Calculated properties

a-In-Ga-O (cation ratio In:Ga = 3:1), O atom (bonded to 3 In and 1 Ga; 3.40 Å from the defect) at interstitial H (charge -1; as H on metal; nearest metals In at 1.8 Å, In at 1.9 Å, Ga at 2.8 Å, In at 3.1 Å and In at 3.4 Å) by HSE06 on r2SCAN geometries (remark: such values missed their lab check; a learned potential made the glass; usually not the lowest form at this charge) → ¹⁷O quadrupolar coupling constant C_Q -2.49 MHz
a-In-Zn-O (cation ratio In:Zn = 1:3), O atom (bonded to 1 In and 3 Zn; 1.98 Å from the defect) at an O vacancy (charge +2; the missing O was bonded to 2 In and 2 Zn; nearest metals Zn at 2.1 Å, Zn at 2.5 Å, In at 2.5 Å, Zn at 2.9 Å and In at 2.9 Å) by LAK on r2SCAN geometries (remark: such values missed their lab check; a learned potential made the glass; includes a lasting rearrangement of the glass) → ¹⁷O quadrupolar coupling constant C_Q 2.52 MHz
amorphous In-Ga oxide (In:Ga = 1:1), O atom (bonded to 3 Ga; 3.27 Å from the defect) at interstitial H (charge +1; as a hydroxyl; nearest metals Ga at 2.4 Å, Ga at 2.4 Å, In at 2.8 Å, In at 2.9 Å and Ga at 3.0 Å) by HSE06 on r2SCAN geometries (remark: such values missed their lab check; a learned potential made the glass; includes a lasting rearrangement of the glass) → ¹⁷O quadrupolar coupling constant C_Q 4.15 MHz
amorphous 5:1:6 indium-gallium-zinc oxide, O atom (bonded to 3 In and 1 Zn; 2.62 Å from the defect) at interstitial H (charge +1; as a hydroxyl; nearest metals Zn at 2.4 Å, Zn at 2.4 Å, In at 2.6 Å, Ga at 2.7 Å and In at 2.9 Å) by r²SCAN (remark: such values missed their lab check; a learned potential made the glass) → ¹⁷O quadrupolar coupling constant C_Q 2.01 MHz, electric field gradient asymmetry parameter 0.77
amorphous Ga-Zn oxide (Ga:Zn = 1:1), O atom (bonded to 1 Ga and 2 Zn; 2.82 Å from the defect) at an O vacancy holding two H (charge 0; as two H on metals; the missing O was bonded to 2 Ga and 1 Zn; nearest metals Ga at 1.8 Å, Zn at 2.0 Å, Zn at 3.0 Å, Zn at 3.1 Å and Ga at 3.2 Å) by HSE06 on r2SCAN geometries (remark: such values missed their lab check; a learned potential made the glass; includes a lasting rearrangement of the glass) → ¹⁷O quadrupolar coupling constant C_Q 4.26 MHz
a-In-Ga-O (cation ratio In:Ga = 1:5), O atom (bonded to 1 In and 2 Ga at 1.82 to 2.14 Å) (the higher in coupling of 2 such), sample 6, generated by quenching, no defect introduced by r²SCAN (remark: such values missed their lab check; a learned potential made the glass) → ¹⁷O quadrupolar coupling constant C_Q 6.27 MHz, electric field gradient asymmetry parameter 0.30
low-density a-InGaZnO4 (ρ = 5.24 g/cm³), O atom (bonded to 2 In and 1 Ga; 2.99 Å from the defect) at an O vacancy (charge +2; the missing O was bonded to 1 In and 2 Ga; nearest metals Ga at 2.0 Å, In at 2.6 Å, Zn at 2.8 Å, Ga at 2.8 Å and Ga at 3.2 Å) by LAK on r2SCAN geometries (remark: such values missed their lab check; a learned potential made the glass; includes a lasting rearrangement of the glass) → ¹⁷O quadrupolar coupling constant C_Q 3.34 MHz
amorphous In-Ga-Zn oxide (In:Ga:Zn = 2:1:2), O atom (bonded to 1 In, 1 Ga and 2 Zn at 1.95 to 2.10 Å), defect-free, quenched sample 7 by r²SCAN (remark: such values missed their lab check; a learned potential made the glass) → ¹⁷O quadrupolar coupling constant C_Q 2.38 MHz, electric field gradient asymmetry parameter 0.41
amorphous 1:1:2 indium-gallium-zinc oxide, O atom (bonded to 2 In and 1 Zn; 3.62 Å from the defect) at an O vacancy (charge +2; the missing O was bonded to 2 In and 2 Zn; nearest metals Zn at 2.3 Å, In at 2.3 Å, In at 2.3 Å, Zn at 2.8 Å and Zn at 3.2 Å) by HSE06 on r2SCAN geometries (remark: such values missed their lab check; a learned potential made the glass) → ¹⁷O quadrupolar coupling constant C_Q 4.26 MHz
amorphous 3:2:1 indium-gallium-zinc oxide, O atom (bonded to 2 In and 1 Ga at 1.84 to 2.13 Å), sample 6, generated by quenching, no defect introduced by HSE06 on r2SCAN geometries (remark: such values missed their lab check; a learned potential made the glass) → ¹⁷O quadrupolar coupling constant C_Q 6.11 MHz
amorphous 2:1:3 indium-gallium-zinc oxide, O atom (bonded to 1 In, 2 Ga and 1 Zn; 3.18 Å from the defect) at interstitial H (charge -1; as a hydroxyl; nearest metals Zn at 2.5 Å, Zn at 2.5 Å, In at 2.7 Å, Ga at 2.7 Å and Zn at 3.2 Å) by r²SCAN (remark: such values missed their lab check; a learned potential made the glass; it may ionize in a larger cell; metals trap two of the electrons, and in HSE06 such forms are almost never as stable as charge +1) → ¹⁷O quadrupolar coupling constant C_Q -1.39 MHz, electric field gradient asymmetry parameter 0.64
amorphous 1:3:6 indium-gallium-zinc oxide, O atom (bonded to 1 Ga and 2 Zn; 3.19 Å from the defect) at an O vacancy holding one H (charge +1; as H on metal; the missing O was bonded to 1 Ga and 2 Zn; nearest metals Zn at 1.8 Å, Ga at 1.8 Å, Ga at 2.8 Å, Zn at 2.9 Å and Zn at 3.4 Å) by LAK on r2SCAN geometries (remark: such values missed their lab check; a learned potential made the glass) → ¹⁷O quadrupolar coupling constant C_Q 4.91 MHz
amorphous In-Ga-Zn oxide (In:Ga:Zn = 1:4:1), O atom (bonded to 2 Ga and 1 Zn; 3.07 Å from the defect) at interstitial H (charge -1; as a hydroxyl; nearest metals Zn at 2.3 Å, Ga at 2.3 Å, In at 2.5 Å, Ga at 2.8 Å and Ga at 3.0 Å) by HSE06 on r2SCAN geometries (remark: such values missed their lab check; a learned potential made the glass; metals trap two of the electrons, and in HSE06 such forms are almost never as stable as charge +1) → ¹⁷O quadrupolar coupling constant C_Q 6.45 MHz
amorphous Ga-Zn oxide (Ga:Zn = 5:1), O atom (bonded to 3 Ga at 1.80 to 2.12 Å), defect-free, quenched sample 7 by HSE06 on r2SCAN geometries (remark: such values missed their lab check; a learned potential made the glass) → ¹⁷O quadrupolar coupling constant C_Q 4.99 MHz
amorphous Ga2O3, O atom (neighbours Ga at 1.82 Å (which has 4 O), Ga at 1.94 Å (5 O), Ga at 1.98 Å (6 O); 2.28 Å from the defect) at an O vacancy (charge +2; the missing O was bonded to 3 Ga; nearest metals Ga at 2.1 Å, Ga at 2.1 Å, Ga at 2.2 Å, Ga at 3.1 Å and Ga at 3.1 Å) by HSE06 on r2SCAN geometries (remark: such values missed their lab check; a learned potential made the glass) → ¹⁷O quadrupolar coupling constant C_Q 3.78 MHz, electric field gradient asymmetry parameter 0.60
amorphous In-Zn oxide (In:Zn = 1:5), O atom (bonded to 1 In and 3 Zn; 3.56 Å from the defect) at an O vacancy (charge +2; the missing O was bonded to 3 In and 1 Zn; nearest metals In at 2.3 Å, In at 2.4 Å, In at 2.7 Å, Zn at 2.8 Å and Zn at 3.2 Å) by LAK on r2SCAN geometries (remark: such values missed their lab check; a learned potential made the glass; the sign means little, as η is near 1) → ¹⁷O quadrupolar coupling constant C_Q -2.33 MHz
amorphous In-Ga-Zn oxide (In:Ga:Zn = 2:3:1), O atom (bonded to 1 In and 2 Ga; 3.74 Å from the defect) at interstitial H (charge +1; as a hydroxyl; nearest metals In at 2.5 Å, In at 2.6 Å, In at 2.8 Å, In at 2.9 Å and Ga at 3.1 Å) by HSE06 on r2SCAN geometries (remark: such values missed their lab check; a learned potential made the glass) → ¹⁷O quadrupolar coupling constant C_Q 4.91 MHz
a-In-Ga-O (cation ratio In:Ga = 1:2), O atom (bonded to 2 In and 1 Ga; 2.94 Å from the defect) at interstitial H (charge -1; as a hydroxyl; nearest metals Ga at 2.4 Å, In at 2.7 Å, Ga at 2.8 Å, Ga at 3.1 Å and Ga at 3.2 Å) by LAK on r2SCAN geometries (remark: such values missed their lab check; a learned potential made the glass; metals trap two of the electrons, and in HSE06 such forms are almost never as stable as charge +1; includes a lasting rearrangement of the glass) → ¹⁷O quadrupolar coupling constant C_Q 4.95 MHz
amorphous In-Ga-Zn oxide (In:Ga:Zn = 4:2:3), O atom (bonded to 2 In, 1 Ga and 1 Zn; 2.94 Å from the defect) at an O vacancy holding one H (charge -1; as H on metal; the missing O was bonded to 1 In, 1 Ga and 1 Zn; nearest metals Ga at 1.8 Å, Zn at 2.5 Å, In at 2.6 Å, Zn at 3.0 Å and In at 3.5 Å) by r²SCAN (remark: such values missed their lab check; a learned potential made the glass; it may ionize in a larger cell; metals trap two of the electrons, and in HSE06 such forms are almost never as stable as charge +1; the sign means little, as η is near 1) → ¹⁷O quadrupolar coupling constant C_Q -1.99 MHz, electric field gradient asymmetry parameter 0.97
amorphous Ga-Zn oxide (Ga:Zn = 1:2), O atom (bonded to 1 Ga and 2 Zn; 3.44 Å from the defect) at interstitial H (charge +1; as a hydroxyl; nearest metals Ga at 2.4 Å, Zn at 2.4 Å, Zn at 2.5 Å, Zn at 2.9 Å and Zn at 3.0 Å) by LAK on r2SCAN geometries (remark: such values missed their lab check; a learned potential made the glass; includes a lasting rearrangement of the glass) → ¹⁷O quadrupolar coupling constant C_Q 4.79 MHz
amorphous 1:3:2 indium-gallium-zinc oxide, O atom (bonded to 1 In and 2 Ga; 3.76 Å from the defect) at interstitial H (charge +1; as a hydroxyl; nearest metals Ga at 2.4 Å, Zn at 2.6 Å, Ga at 2.7 Å, Ga at 2.9 Å and Zn at 3.0 Å) by r²SCAN (remark: such values missed their lab check; a learned potential made the glass) → ¹⁷O quadrupolar coupling constant C_Q 5.66 MHz, electric field gradient asymmetry parameter 0.46
a-Ga-Zn-O (cation ratio Ga:Zn = 1:5), O atom (bonded to 1 Ga and 3 Zn; to 1 Ga and 2 Zn without the defect; 3.48 Å from the defect) at interstitial H (charge +1; as a hydroxyl; nearest metals Zn at 2.4 Å, Zn at 2.5 Å, Zn at 2.6 Å, Zn at 2.6 Å and Ga at 2.8 Å) by HSE06 on r2SCAN geometries (remark: such values missed their lab check; a learned potential made the glass) → ¹⁷O quadrupolar coupling constant C_Q -1.73 MHz
amorphous In-Ga-Zn oxide (In:Ga:Zn = 3:1:1), O atom (bonded to 3 In and 1 Zn; 2.44 Å from the defect) at interstitial H (charge +1; as a hydroxyl; nearest metals In at 2.4 Å, Zn at 2.5 Å, Zn at 2.6 Å, In at 2.6 Å and In at 2.6 Å) by LAK on r2SCAN geometries (remark: such values missed their lab check; a learned potential made the glass; the sign means little, as η is near 1) → ¹⁷O quadrupolar coupling constant C_Q 1.33 MHz
amorphous In2O3, O atom (bonded to 4 In; 3.26 Å from the defect) at interstitial H (charge -1; as a hydroxyl; nearest metals In at 2.7 Å, In at 2.8 Å, In at 2.9 Å, In at 3.2 Å and In at 3.7 Å) by LAK on r2SCAN geometries (remark: such values missed their lab check; a learned potential made the glass; metals trap two of the electrons, and in HSE06 such forms are almost never as stable as charge +1) → ¹⁷O quadrupolar coupling constant C_Q -3.71 MHz
amorphous Ga-Zn oxide (Ga:Zn = 2:1), O atom (bonded to 3 Ga; 3.39 Å from the defect) at interstitial H (charge -1; as H on metal; nearest metals Ga at 1.5 Å, Ga at 2.6 Å, Ga at 2.8 Å, Ga at 3.1 Å and Zn at 3.1 Å) by HSE06 on r2SCAN geometries (remark: such values missed their lab check; a learned potential made the glass; usually not the lowest form at this charge; includes a lasting rearrangement of the glass) → ¹⁷O quadrupolar coupling constant C_Q 5.12 MHz
a-In-Ga-O (cation ratio In:Ga = 2:1), O atom (bonded to 4 In; 3.97 Å from the defect) at interstitial H (charge +1; as a hydroxyl; nearest metals Ga at 2.5 Å, In at 2.7 Å, In at 2.8 Å, Ga at 3.1 Å and In at 3.1 Å) by r²SCAN (remark: such values missed their lab check; a learned potential made the glass; includes a lasting rearrangement of the glass) → ¹⁷O quadrupolar coupling constant C_Q -3.64 MHz, electric field gradient asymmetry parameter 0.65
a-In-Zn-O (cation ratio In:Zn = 2:1), O atom (neighbours Zn at 1.97 Å (which has 4 O), In at 2.15 Å (4 O), In at 2.22 Å (6 O), In at 2.34 Å (6 O); 2.69 Å from the defect) at an O vacancy (charge +2; the missing O was bonded to 3 In; nearest metals In at 2.0 Å, In at 2.5 Å, In at 3.4 Å, In at 3.5 Å and In at 3.7 Å) by HSE06 on r2SCAN geometries (remark: such values missed their lab check; a learned potential made the glass; the sign means little, as η is near 1) → ¹⁷O quadrupolar coupling constant C_Q -4.06 MHz, electric field gradient asymmetry parameter 1
a-In-Zn-O (cation ratio In:Zn = 1:2), O atom (bonded to 2 In and 2 Zn; 3.43 Å from the defect) at an O vacancy (charge +2; the missing O was bonded to 2 In and 1 Zn; nearest metals In at 2.1 Å, Zn at 2.2 Å, In at 2.3 Å, Zn at 2.6 Å and Zn at 3.2 Å) by HSE06 on r2SCAN geometries (remark: such values missed their lab check; a learned potential made the glass) → ¹⁷O quadrupolar coupling constant C_Q 1.00 MHz
amorphous 4:1:1 indium-gallium-zinc oxide, O atom (bonded to 4 In; to 2 In and 1 Ga without the defect; 1.91 Å from the defect) at an O vacancy with one H 3.5 Å away (charge -1; as H on metal; the missing O was bonded to 2 In and 1 Ga; the metals nearest to the vacant site are In at 1.7 Å, In at 1.8 Å, In at 2.1 Å, In at 3.0 Å and In at 3.6 Å) by r²SCAN (remark: such values missed their lab check; a learned potential made the glass; it may ionize in a larger cell; metals trap two of the electrons, and in HSE06 such forms are almost never as stable as charge +1; the sign means little, as η is near 1) → ¹⁷O quadrupolar coupling constant C_Q 3.02 MHz, electric field gradient asymmetry parameter 0.96
a-In-Zn-O (cation ratio In:Zn = 5:1), O atom (bonded to 2 In and 2 Zn; 3.19 Å from the defect) at an O vacancy (charge +2; the missing O was bonded to 2 In and 1 Zn; nearest metals Zn at 2.3 Å, In at 2.3 Å, In at 2.5 Å, Zn at 3.0 Å and Zn at 3.1 Å) by HSE06 on r2SCAN geometries (remark: such values missed their lab check; a learned potential made the glass) → ¹⁷O quadrupolar coupling constant C_Q 3.27 MHz